Simulation summary

compound	symmetry	system	theory	E_form [eV per atom]	observed
CrSm6O12	#148	-	DFT-r2SCAN	-3.27	-
BiZn2Sb3	#76	-	r²SCAN+rVV10	0.00	-
ordered In0.5Al0.5Sb	#122	-	DFT-r2SCAN	-0.26	-
ZrNb3O8	P-4m2	-	DFT-r2SCAN	-2.96	-
Ni2CaNaH6	#225	-	DFT-PBEsol	-0.41	-
ZnMgTe3	#62	-	r²SCAN+rVV10	-0.60	-
Pb10Hf3Sn7O30	R3	-	r²SCAN+rVV10	-2.01	-
Zr3CrSc3MgN8	#47	-	DFT-r2SCAN	-1.82	-
CuTi3Hf2ScTe2	#38	-	r²SCAN+rVV10	-0.50	-
AlB2-type WB2	#191	treated as non-magnetic	DFT-r2SCAN	-0.05	-
ordered WTe0.5S1.5	#8	-	r²SCAN+rVV10	-0.68	-
BaTb2PdO5	Pnma	-	DFT-r2SCAN	-2.95	-
chalcopyrite BeGeAs2	-	-	DFT-r2SCAN	-0.24	-
2H-MoS2	#194	-	rev-vdW-DF2	-0.96	formation enthalpy -275.7 kJ/mol (hexagonal, 298 K)
SnBa2SbO6	#225	-	r²SCAN+rVV10	-2.40	-
MoCrNi2O8	#38	-	DFT-r2SCAN	-1.73	-